Simulation summary

## SnSi2CGe2 in P3m1, trigonal, uniaxial [0001] strain of -2%
PBEsol results
V/N: 19.3 Å³ per atom

## ordered Sn0.5Si0.5O2 in P2_1, monoclinic, uniaxial [010] strain of +1.5%
PBE results
lattice parameter along the a axis: 5.289 angstrom
unit-cell edge length b: 4.929 angstrom
unit-cell edge length c: 7.730 angstrom
crystallographic density Dx: 3.474 g/cm³
⟨dNN⟩: 1.745 angstrom
minimum first-shell coordination distance d_min of O: 1.631 angstrom

## SnSi2 in C2/m, monoclinic, uniaxial [001] strain of -1%
PBEsol results
V/N: 23.8 Å³ per atom

## AlB2-type zirconium boride in P6/mmm, hexagonal, uniaxial [11-20] strain of +3.6%
PBE results
remark: without LO-TO splitting
maximum zone-center phonon frequency (no LO-TO splitting): 756 cm-1